Calculated properties

[rev-vdW-DF2//r²SCAN+rVV10] methylated amorphous SiO₂ as a model for SiOCH, with 2.8 Si–CH₃ nm⁻² and 1.4 OH nm⁻², reaction O-[C4H12NSi]* + CoCp2 → O-Co(C5H5)* + [C4H12NSi]C5H5 (CoCp2 = bis(cyclopentadienyl)cobalt) at a full inhibitor layer of bis(dimethylamino)dimethylsilane (bound by SiMe2(NMe2)2 + H* → SiC4H12N* + C2H7N; 0.7 per nm²), 1.45 nm² supercell (remark: not checked against measurements; from a constrained structure, not a true saddle; one patch of a glass that a learned potential made; the slab may have a lower form): ETS relative to the separated reactants = 3.86 eV, reaction barrier from the adsorbed state = 4.43 eV
[PBE0-D3(BJ)] gas-phase reaction BHCl2 → BCl2 + H (remark: not checked against measurements): BDE at 298 K = 419.9 kJ mol⁻¹, reaction entropy at 298 K and 1 bar = 117 J/(mol K)
[BEEF-vdW on rev-vdW-DF2 geometries] bare (110)-oriented molybdenum surface, ordered monolayer of the sulfonic acid C12H26O3S (R-SO3H → RSO3* + ½ H2, R = dodecyl) (remark: not checked against measurements; a small difference, which magnifies errors): ΔE per added molecule (3.58 → 4.09 molecules/nm², ΔE < 0 favorable) = -3.5 eV, ΔE per added molecule (4.09 → 4.77 molecules/nm², ΔE < 0 favorable) = -2.5 eV
[harmonic transition-state theory on optB88-vdW//rev-vdW-DF2] reaction Ru(C2H5)Cp(CO)* → RuCp(CO)* + C2H5* on Ru(0001) (remark: the same calculation in rev-vdW-DF2 missed its lab check on barriers): log10(kf/s⁻¹) at 200 °C = 10.2, log10(kf/s⁻¹) at 300 °C = 10.7, log10(kf/s⁻¹) at 400 °C = 11.1, log10 of the reverse reaction rate per site in s⁻¹ at unit coverages and 300 °C = 4.5
[HSE06 on r²SCAN geometries] low-density amorphous InGaZnO₄ (5.24 g/cm³), O atom (neighbours Ga at 1.82 Å (which has 4 O), Ga at 1.87 Å (3 O), In at 2.24 Å (6 O); 3.09 Å from the defect) at an O vacancy (charge +1; the missing O was bonded to 2 Ga and 1 Zn; nearest metals Zn at 1.8 Å, Ga at 1.8 Å, Ga at 2.8 Å, Ga at 3.7 Å and In at 3.9 Å) (remark: a learned potential made the glass; this form is never the stable one in HSE06): s-orbital spin population in the atom's PAW sphere = 0.006 electrons, atomic p spin population (PAW sphere) = 0.054 electrons
[scalar-relativistic r²SCAN] an isolated pair of neutral Zn and Xe atoms, lowest electronic state found, positive if the Xe end is positive: electric dipole moment at an internuclear distance of 1.3 Å = 4.84 D, electric dipole moment at an internuclear distance of 1.4 Å = 5.06 D, electric dipole moment at an internuclear distance of 1.5 Å = 5.19 D, electric dipole moment at an internuclear distance of 1.6 Å = 5.24 D, electric dipole moment at an internuclear distance of 1.8 Å = 5.09 D, electric dipole moment at an internuclear distance of 2 Å = 4.64 D
[HSE06 ΔSCF on r²SCAN+rVV10 geometries] (2×1)-reconstructed Si(100) surface with one Si–OH and one Si–H per dimer, all Si–OH on the same side of the row, Al atom (bonded to O and 2 C, and to O of the surface) of intact adsorbed AlMe2(OiPr), adsorbed at an areal density of 0.85/nm² (remark: not checked against measurements): Al 2p3/2 XPS chemical shift with respect to Al bound to O and 2 C in gas-phase dimethylaluminium isopropoxide = -2.10 eV
[B3LYP-D4/C-PCM] hydrolysis of the B–F bond in [B(OH)F₂–F]⁻ by H2O in aqueous solution, 3 further explicit waters, in pure water, dissociative path (remark: this method missed its lab check; rough, as its top isn't a saddle): ΔG(lower → upper point) at T = 25 °C using the barrier-determining pair from ωB97M-V = 80.8 kJ mol⁻¹
[RPBE//rev-vdW-DF2] reaction Mo(CO)6(g) + Si2Cl6(g) + 3 H2(g) → MoSi2(s) + 6 CO(g) + 6 HCl(g) (remark: this method missed its lab check, putting depositions too far uphill): ΔE_rxn (electronic) = 7.16 eV, reaction free energy ΔG(T = 200 °C, pi = 1 bar for each gas) = 2.00 eV, reaction free energy ΔG(T = 300 °C, pi = 1 bar for each gas) = 0.99 eV, reaction free energy ΔG(T = 400 °C, pi = 1 bar for each gas) = 0.01 eV
[PBE0-D3(BJ)//ωB97X-D3(BJ)] Br-loss channel forming TaClBr⁻ in DEA to gaseous TaClBr₂ (remark: not checked against measurements; a ground state's spin is unsure): thermochemical threshold at 0 K = 2.70 eV
[r2SCAN meta-GGA] beta-Ga₂O₃ [C2/m], Se-on-O substitution, 3-fold O site (2 Ga_oct neighbors), q = 0: on-site IFC of Se (softest axis) = 11.7 eV/Å², on-site force constant of Se along the intermediate principal axis = 14.0 eV/Å², on-site spring constant k_max of selenium in the direction of greatest stiffness = 23.6 eV/Å²
[HSE06 ΔSCF on r²SCAN+rVV10 geometries] bare AlN(10-10), surface Al atom (bonded to 3 N, and to N of the adsorbate; 0.1 Å below the adsorbate-free surface's top heavy atom) beside intact adsorbed NF3, coverage 1.08 per nm² (remark: its lab check passed, but had no case like this; its calibration, in a metal, may not carry over; at best metastable, as a reacted form is lower): BE(Al 2p3/2) relative to E_vac of the surface prior to adsorption (single-line experimental calibration) = 78.26 eV
[rev-vdW-DF2] RhF₄* on Rh(111): change in zero-point vibrational energy (ZPVE) upon adsorption = 0 eV, q_Bader(ads) = -1.29 e, adsorption-induced work function change at a coverage of one adsorbate per 1.01 nm² = 0.46 eV, highest harmonic vibrational frequency of the adsorbate = 434 cm^-1
[HSE06 hybrid DFT] interstitial O near the interface of SiO2 on Si3N4, 2.4 Å into the amorphous Si3N4 from interface 1, bonded to 2 Si at charge 0, bonded to 2 Si at charge -2 (remark: one site in one model; this method missed its lab check; includes rebonding): configuration coordinate displacement ΔQ for the 0/-2 transition = 8.9 amu^½ Å
[DD-RSH-CAM] alpha-AlF₃ [R3̄c], O at an interstitial site: nearest-neighbour O–F distance, charge state +2 = 1.20 Å, nearest-neighbour O–F distance, charge state +1 = 1.27 Å, nearest-neighbour O–F distance, charge state 0 = 1.36 Å, nearest-neighbour O–Al distance, charge state -1 = 1.73 Å
[HISS] monoclinic HfO2 [P21/c], Re on Hf's site, net spin 2 μB at charge +1 and 3 μB at charge 0 (remark: this method missed its lab check): (0/+) donor level above the valence band = 3.34 eV, (0/+) donor level below the conduction band = 3.24 eV